Computed values

Compound; Symmetry; System; Theory; Remark; Formation enthalpy [eV]
Sc6ZrSe8; #139; neutral Se vacancy (V_Se) (6-fold site), 30-atom cell, from the pure elements; PET-MAD-S 1.6 (machine-learned potential); -; 4.1
La2RuPt3P4; #115; neutral P interstitial (P_i), 30-atom cell, from the pure elements; r2SCAN+SOC; doubtful: it includes the strain energy of another functional's geometry; 1.7
V2W; #139; neutral vanadium vacancy (Vac_V), 27-atom cell, V-rich; r²SCAN; -; 3.4
Sc2Rh6B; Fm-3m; neutral Sc vacancy, 36-atom cell, from the pure elements; HSE; doubtful: it includes the strain energy of another functional's geometry; 6.4
PtPd4Se8; #166; neutral Pd vacancy (V_Pd) (site 2 of 2), 52-atom cell, from the pure elements; GGA-PBEsol; -; 2.5
Bi4As2S3; #164; neutral S vacancy (V_S) (3-fold site), 36-atom cell, from the pure elements; LDA; doubtful: it includes the strain energy of another functional's geometry; 1.6
Ca4Y3ScTe8; #166; neutral Y interstitial (Y_i), 32-atom cell, from the pure elements; r²SCAN; -; 2.8
Ge3Sb2SeTe5; #8; neutral Te vacancy (V_Te) (site 5 of 5), 33-atom cell, from the pure elements; HSE; doubtful: it includes the strain energy of another functional's geometry; 2.0
Sr3TiAl2O9; P-3m1; neutral Sr vacancy (site 2 of 2), 45-atom cell, from the pure elements; MACE-MPA-0 (machine-learned potential); -; 8.4
ZrPdTe4; P-3m1; neutral Pd vacancy, 24-atom cell, from the pure elements; LDA; doubtful: it includes the strain energy of another functional's geometry; 2.3
V3Mn2Co; #123; neutral Mn-on-Co antisite defect (Mn_Co), 24-atom cell, from the pure elements; r²SCAN; doubtful; -0.6
Sc2InAlN4; #123; neutral Sc vacancy (V_Sc), 32-atom cell, from the pure elements; r²SCAN; -; 9.7
Ge5Si7; #3; neutral Ge vacancy (V_Ge) (site 2 of 3), 48-atom cell, Ge-rich; r²SCAN; doubtful; 3.6
Ba2ZrTiO6; #225; neutral Zr-on-Ba antisite defect (Zr_Ba), 30-atom cell, from the pure elements; r²SCAN; -; 3.3
MgV2Ga4; #139; neutral Mg vacancy (Vac_Mg), 28-atom cell, from the pure elements; r²SCAN; -; 0.4
VCoPt14; P4/mmm; neutral Co-on-Pt antisite (site 1 of 5), 32-atom cell, from the pure elements; GGA-PBEsol; -; -0.1
TlAsTe2; #160; neutral As-on-Te antisite defect (As_Te) (site 2 of 2), 28-atom cell, from the pure elements; TM; doubtful: it includes the strain energy of another functional's geometry; 0.8
Mo2SeTe3; -; neutral Te vacancy (V_Te) (site 1 of 3) in a sheet, 36-atom cell, from the pure elements; r²SCAN; -; 2.5
Zr2RuGe2; #127; neutral Zr vacancy (V_Zr), 30-atom cell, from the pure elements; HSE; doubtful: it includes the strain energy of another functional's geometry; 3.8
Ti8C3N2; #12; neutral C vacancy (V_C) (site 1 of 2), 26-atom cell, from the pure elements; HSE; doubtful: it includes the strain energy of another functional's geometry; 2.8
Cd4Hg3S6Se; #160; neutral Se-on-S antisite defect (Se_S) (site 1 of 6), 42-atom cell, from the pure elements; PET-OMat-S+D3(BJ) (machine-learned potential); -; 0.3
PbOsO3; I41/amd; neutral Pb vacancy, 40-atom cell, from the pure elements; r²SCAN; -; 0.9
Hf3Zr2C2N3; #8; neutral Zr vacancy (V_Zr) (next to 6 N), 30-atom cell, from the pure elements; r²SCAN; -; 3.2
La2AlGe2; #127; neutral Al-on-Ge antisite defect (Al_Ge), 30-atom cell, from the pure elements; r²SCAN; -; 0.6
La3YSb4; #65; neutral Sb vacancy (V_Sb) (next to 5 La and 1 Y), 32-atom cell, from the pure elements; SevenNet-0 (machine-learned potential); -; 2.5
In6PAs5; #146; neutral interstitial O (O_i), 24-atom cell, from the pure elements; r2SCAN+D4; -; -1.4
MgZrTiO5; Cm; neutral O vacancy (site 5 of 10), 48-atom cell, from the pure elements; r2SCAN+D3(BJ); doubtful: it includes the strain energy of another functional's geometry; 5.9
MgHg4SeTe4; #44; neutral Se-on-Hg antisite defect (Se_Hg) (site 1 of 4), 30-atom cell, from the pure elements; r²SCAN; -; 1.5
Mg2In3; #166; neutral In vacancy (V_In) (next to 6 In and 6 Mg), 35-atom cell, In-rich; LDA; doubtful: it includes the strain energy of another functional's geometry; 0.9
BaMnCO3F2; #176; neutral Mn vacancy (V_Mn), 48-atom cell, from the pure elements; GGA-PBEsol; -; 0.9
Ga7P3As4; #44; neutral As vacancy (V_As) (site 4 of 4), 28-atom cell, from the pure elements; LDA; doubtful: it includes the strain energy of another functional's geometry; 3.1
Ti4WGe3; C2/c; neutral Ge vacancy (next to 8 Ti and 2 W), 32-atom cell, from the pure elements; vdW-DF-cx; doubtful: it includes the strain energy of another functional's geometry; 3.9